First-principles data

TiO(OH)2 [Amm2] / r²SCAN+D4 / energy of formation -2.2 eV per atom
lithium tungsten oxide (Li₂WO₄) [P-1] / DFT-r2SCAN (remark: with a line 99% as strong at 856 cm⁻¹) / strongest Raman line between 700 and 1400 cm⁻¹ 768 cm⁻¹
Pb(SCN)₂ [C2/c] / DFT-HSE06 / calculated band gap 3.4 eV
barium copper phosphide (BaCu₆P₂) [P4/mmm] / r²SCAN+rVV10 / calculated band gap 0.0 eV
tungsten manganese carbide (W₃Mn₃C) [P4/mmm] / DFT-r2SCAN / root-mean-square Fermi velocity 3.41 10⁵ m/s / excess of the majority spin's squared plasma frequency over the minority's -2.4 eV²
KBa₄Zn₂Al₃Bi [P3m1] / DFT-r2SCAN / energy of formation -0.4 eV per atom
Zr₂CCl₂ [P-3m1] / DFT-PBEsol / phonon-limited resistivity at 300 K along the best direction 36.15 μΩ cm / ratio of the highest to the lowest resistivity by direction 340.03 / phonon-limited resistivity at 77 K by Ziman's formula 5.46 μΩ cm / rise of the phonon-limited resistivity with temperature at 300 K 0.41 % per K / Drude lifetime of the electrons at 300 K 10.6 fs / plasma energy in PBEsol 2.92 eV
Cs3Ge3BrCl8 [Cm] / DFT-HSE06 / calculated least direct gap 2.25 eV
cesium silver gold iodide (Cs₄Ag₃AuI₈) [P1] / r²SCAN+rVV10 / energy of formation -1.0 eV per atom
calcium platinum silicide (CaPtSi) [P-6m2] / DFT-PBEsol / volume 21 Å³ per atom
TbOCl [R-3m], temperature: 300, mass of: Cl, mass: 79.9 / Boltzmann equation in r²SCAN+rVV10, with Cl's mass set to 79.9 / share of the lattice thermal conductivity that is tunnelling between modes at 300 K by the Boltzmann equation in r2SCAN, with one element's mass changed 1 % / share of the heat-carrying phonons' scattering that is by four-phonon collisions at 300 K by the Boltzmann equation in r2SCAN, with one element's mass changed 7 % / free path beyond which half of the heat is carried at 300 K by the Boltzmann equation in r2SCAN, with one element's mass changed 54.3 nm
rubidium gold phosphide (RbAuP) [Cmce] / PBEsol, on the structure from r²SCAN+rVV10, of the electrons alone, at long wavelengths / refractive index in PBEsol 2.789 / birefringence in PBEsol 0.824